PBEsol predicts that Ti3Fe4 in I4/mmm (lattice parameters set to Mn3Fe4 values) has a density of states within about 0.2 eV of the Fermi level of 1.000 states/eV per atom, a spin polarisation near the Fermi level of 18.97 % and a largest spin moment on one atom of 1.507 μB.
r²SCAN gives TaNbC2 in P-3m1 (remark: doubtful) a density of states within about 0.2 eV of the Fermi level of 0.466 states/eV per atom.
rMS-RPBEl predicts that Zr2Te in Cmcm has a density of states within about 0.2 eV of the Fermi level of 0.660 states/eV per atom.
HSE12s predicts that Ir8Ag in I4/mmm has a density of states within about 0.2 eV of the Fermi level of 0.643 states/eV per atom.
AM05 predicts that Ca4AgPd3Zn2 in C2 has a density of states within about 0.2 eV of the Fermi level of 0.442 states/eV per atom.
LDA gives PtPdLiGa in P4mm a density of states within about 0.2 eV of the Fermi level of 0.292 states/eV per atom and a mean Fermi velocity of 6.696 10⁵ m/s.
LDA (VWN) predicts that Rh2Al2Sn in P-3m1 has a density of states within about 0.2 eV of the Fermi level of 0.442 states/eV per atom.
r²SCAN predicts that Mg3Y4Ag in P4/mmm (lattice parameters set to Mg3La4Ag values) has a density of states within about 0.2 eV of the Fermi level of 0.981 states/eV per atom.
PBEsol gives Pt2ZnPb2 in P-3m1 (lattice parameters set to Pt2ZnGa2 values) a density of states within about 0.2 eV of the Fermi level of 0.436 states/eV per atom, an elastic constant C11 of 332.3 GPa, an elastic constant C12 of 352.7 GPa, an elastic constant C13 of 289.2 GPa, an elastic constant C33 of 552.9 GPa and an elastic constant C44 of 60.94 GPa.
AM05 gives WPt2Co in Cmcm (pressure: 6 GPa) a density of states within about 0.2 eV of the Fermi level of 0.921 states/eV per atom, a spin polarisation near the Fermi level of -24.84 % and a largest spin moment on one atom of 0.324 μB.
r²SCAN gives La3SiN in Cmcm a density of states within about 0.2 eV of the Fermi level of 0.880 states/eV per atom.
BEEF-vdW gives BaPtN in P4_2/mmc (sheared by +2.25% between the [100] and [001] axes) a density of states within about 0.2 eV of the Fermi level of 0.328 states/eV per atom, an energy relative to the unstrained cell of 1.032 meV/atom and a shear stress of 0.677 GPa.
PBEsol gives Y2HfCu6 in P6/mmm a density of states within about 0.2 eV of the Fermi level of 0.685 states/eV per atom, a shear modulus (Hill average) of 27.17 GPa, a Young's modulus (Hill average) of 74.88 GPa, an elastic constant C11 of 169.4 GPa, an elastic constant C12 of 119.9 GPa and an elastic constant C13 of 73.71 GPa.
vdW-DF2 predicts that Sc5Co4Pd in P4/mmm ((001) biaxial strain, ε = -3%) has a density of states within about 0.2 eV of the Fermi level of 0.402 states/eV per atom.
r2SCAN+rVV10 gives SnReSe4 in P2/m a density of states within about 0.2 eV of the Fermi level of 0.485 states/eV per atom, a spin polarisation near the Fermi level of 5.69 % and a largest spin moment on one atom of 1.774 μB.
PBEsol gives IrGe2 in C2/m a density of states within about 0.2 eV of the Fermi level of 0.316 states/eV per atom.